First-principles data

* rhenium (Re) in No. 194, free-standing 0.48 nm diameter [10-10] nanowire, 6 atoms per repeat: PBEsol on rescaled r²SCAN geometries (remark: functionals differ widely on its moments) largest atomic moment, m_max 0.00 μ_B